{"formula": "C6H17BClN", "sg": "P2_1", "xc": "r²SCAN+rVV10", "NN C–H separation [Å]": 1.09, "NN H–B separation [Å]": 1.20, "NN C–N separation [Å]": 1.51, "NN B–Cl separation [Å]": 1.89}
{"formula": "Fr3Ca2I2Br5", "sg": "I4/mmm", "xc": "r²SCAN+rVV10", "NN Ca–Br separation [Å]": 2.84, "NN Ca–I separation [Å]": 3.10, "NN Fr–Br separation [Å]": 3.87}
{"formula": "YIr2Al3", "sg": "P6/mmm", "xc": "r2SCAN", "NN Ir–Al separation [Å]": 2.56, "NN Y–Ir separation [Å]": 3.11}
{"formula": "C8H4N2", "sg": "P2_1/c", "xc": "r²SCAN+rVV10", "NN C–H separation [Å]": 1.08, "NN C–N separation [Å]": 1.16, "smallest carbon–carbon separation d_min [Å]": 1.38}
{"formula": "AgVF6", "sg": "R-3", "xc": "r2SCAN", "NN V–F separation [Å]": 1.79, "NN Ag–F separation [Å]": 2.37}
{"formula": "Ti6RuRh5", "sg": "Immm", "xc": "r2SCAN", "NN Ti–Rh separation [Å]": 2.59, "NN Ti–Ru separation [Å]": 2.66}
{"formula": "La7Ag3", "sg": "P6_3mc", "xc": "r2SCAN", "NN La–Ag separation [Å]": 3.13}
{"formula": "half-Heusler ZrCoSb", "xc": "r2SCAN", "NN Co–Sb separation [Å]": 2.63, "NN Zr–Co separation [Å]": 2.63}
{"formula": "KPdHfF7", "sg": "Pnna", "xc": "r2SCAN", "NN Hf–F separation [Å]": 1.99, "NN Pd–F separation [Å]": 2.17, "NN K–F separation [Å]": 2.68}
{"formula": "Ba2Pt6AlP", "sg": "R-3m", "xc": "r2SCAN", "NN Pt–P separation [Å]": 2.37, "NN Pt–Al separation [Å]": 2.53, "NN Ba–Pt separation [Å]": 3.35}
{"formula": "LaCoBN", "sg": "P4/nmm", "xc": "r2SCAN", "NN B–N separation [Å]": 1.49, "NN Co–B separation [Å]": 2.10, "NN La–N separation [Å]": 2.56}
{"formula": "C24H23BrO3", "sg": "P1", "xc": "r²SCAN+rVV10", "NN C–H separation [Å]": 1.08, "NN C–O separation [Å]": 1.21, "smallest carbon–carbon separation d_min [Å]": 1.37, "NN C–Br separation [Å]": 1.98}
{"formula": "Ti3Ta2B6", "sg": "Cmmm", "xc": "r2SCAN", "smallest boron–boron separation d_min [Å]": 1.75, "NN Ti–B separation [Å]": 2.33, "NN Ta–B separation [Å]": 2.37}
{"formula": "C28H28N2O8", "sg": "P-1", "xc": "r²SCAN+rVV10", "NN H–O separation [Å]": 1.04, "NN C–H separation [Å]": 1.08, "NN C–O separation [Å]": 1.22, "NN C–N separation [Å]": 1.32, "smallest carbon–carbon separation d_min [Å]": 1.39}
{"formula": "ScZrTi2P2", "sg": "I4mm", "xc": "r2SCAN", "smallest titanium–titanium separation d_min [Å]": 2.62, "NN Ti–P separation [Å]": 2.63, "NN Sc–P separation [Å]": 2.72, "NN Zr–P separation [Å]": 2.72}
{"formula": "Ni15Al4Sb", "sg": "P4/mmm", "xc": "r2SCAN", "NN Ni–Al separation [Å]": 2.48, "smallest nickel–nickel separation d_min [Å]": 2.48, "NN Ni–Sb separation [Å]": 2.52}